Computed values

Ge2N2O (Cmc21)
functional: PBEsol
hole effective mass (harmonic mean over directions): 1.511 m₀

barium calcium titanium oxide (Ba₂CaTi₃O₉) (Cmmm)
functional: r2SCAN
remark: doubtful
hole effective mass (harmonic mean over directions): 1.191 m₀

AlB₇N₈ (P-6m2), 6 GPa
functional: PBE+D3(BJ)
hole effective mass (harmonic mean over directions): 1.361 m₀

Mg3PSb (P3m1)
functional: PBEsol
remark: doubtful
hole effective mass (harmonic mean over directions): 0.249 m₀

lead metastannate (PbSnO₃) (I4/m)
functional: MS2
hole effective mass (harmonic mean over directions): 3.161 m₀

W2Se3Te, sheet
functional: PBEsol
hole effective mass (harmonic mean over directions): 0.440 m₀

hafnium zirconium tin sulfide (HfZrSnS₆) (P3m1), (0001) in-plane biaxial strain of -2%
functional: LDA
hole effective mass (harmonic mean over directions): 0.346 m₀

omeiite (OsAs₂), (010) in-plane biaxial strain of +1.5%
functional: PBEsol
hole effective mass (harmonic mean over directions): 1.197 m₀
strain energy per atom: 9.257 meV/atom
mean in-plane stress (negative in compression): 5.734 GPa

ordered Hf₀.₂₅Zr₀.₇₅O₂ (C222), (100) in-plane biaxial strain of -1.5%
functional: LDA
remark: doubtful
hole effective mass (harmonic mean over directions): 1.072 m₀

ordered Na₀.₄Li₀.₆F (I4/mmm), (001) in-plane biaxial strain of -3%
functional: PBE
remark: doubtful
hole effective mass (harmonic mean over directions): 3.213 m₀

Ga4Se3S (P3m1)
functional: LDA
hole effective mass (harmonic mean over directions): 0.264 m₀

TeGeO₄ (Cmmm)
functional: LDA+U
hole effective mass (harmonic mean over directions): 0.552 m₀

TiO2-II (Pbcn), at 6 GPa
functional: r2SCAN
hole effective mass (harmonic mean over directions): 1.106 m₀
measured: TiO2 (anatase, I41/amd) at ambient pressure: hole mass 0.8 m_e

Mo₄SSeTe₆ (Pm), +1% [010] uniaxial strain, lateral dimensions fixed
functional: PBE+D3(BJ)
hole effective mass (harmonic mean over directions): 1.248 m₀
strain energy per atom: 0.943 meV/atom
applied uniaxial stress (σ > 0 for tension): 1.446 GPa

magnesium lead zinc telluride (Mg₂PbZn₃Te₆) (P3m1)
functional: LDA
hole effective mass (harmonic mean over directions): 0.468 m₀

potassium zinc selenide (K₆ZnSe₄) (P6₃mc)
functional: r2SCAN
hole effective mass (harmonic mean over directions): 1.171 m₀

K₂TeOF₄ (Cmcm), 1.5 GPa
functional: r2SCAN
remark: doubtful
hole effective mass (harmonic mean over directions): 6.098 m₀

CaSrSn2O6 (P4/mmm), at 8 GPa
functional: RPBE
remark: doubtful
hole effective mass (harmonic mean over directions): 1.014 m₀

germanium carbide (GeC) (P3m1), (0001) in-plane biaxial strain of -4.5%
functional: PBEsol+D3(BJ)
hole effective mass (harmonic mean over directions): 0.483 m₀
strain energy per atom: 84.17 meV/atom
mean in-plane stress (negative in compression): -27.20 GPa

scandium aluminum indium nitride (Sc₂AlIn₃N₆) (C2/m), +1.12% shear, axes [100] and [010]
functional: r2SCAN
hole effective mass (harmonic mean over directions): 0.496 m₀
strain energy per atom: 0.631 meV/atom
shearing stress (τ): 1.555 GPa

strontium hafnium lead oxide (Sr₂HfPbO₆) (P4/m)
functional: PBE
hole effective mass (harmonic mean over directions): 1.221 m₀

copper lead oxide (Cu₂PbO₂) (C2/c), (010) in-plane biaxial strain of -1.5%
functional: r2SCAN
remark: doubtful
hole effective mass (harmonic mean over directions): 1.332 m₀

Ga₂B₂N₃As (P-6m2), cell parameters taken from Al₂B₂N₃As
functional: r2SCAN
hole effective mass (harmonic mean over directions): 0.198 m₀

mercury zinc sulfide (HgZn₅S₆) (P3m1)
functional: PBE
hole effective mass (harmonic mean over directions): 0.521 m₀

PbSbS₂Br (C2/m), uniaxially strained by +2% along [100]
functional: PBEsol
hole effective mass (harmonic mean over directions): 0.914 m₀
strain energy per atom: 1.327 meV/atom
applied uniaxial stress (σ > 0 for tension): 0.776 GPa

Mg₃Zn₄S₃Se₄ (Imm2), (001) in-plane biaxial strain of -1.5%
functional: PBEsol
hole effective mass (harmonic mean over directions): 0.442 m₀
strain energy per atom: 2.284 meV/atom
mean in-plane stress (negative in compression): -1.054 GPa

Ti3SiC4 (P-43m)
functional: PBEsol
hole effective mass (harmonic mean over directions): 1.238 m₀

Mg2CdZnS4 (Pm)
functional: PBE
hole effective mass (harmonic mean over directions): 0.460 m₀

lithium gold rhenium oxide (LiAuRe₂O₈) (I-4)
functional: PBE+U
remark: doubtful
hole effective mass (harmonic mean over directions): 2.057 m₀

platinum cadmium oxide (Pt₃CdO₆) (Cmmm), cell parameters taken from Pt₃ZnO₆
functional: r2SCAN
remark: doubtful
hole effective mass (harmonic mean over directions): 0.831 m₀

lead tin iodide (Pb₂SnI₆) (P3m1), (0001) in-plane biaxial strain of +4.5%
functional: LDA
hole effective mass (harmonic mean over directions): 1.435 m₀

LiBrF₆ (R-3)
functional: TPSS
remark: doubtful
hole effective mass (harmonic mean over directions): 6.674 m₀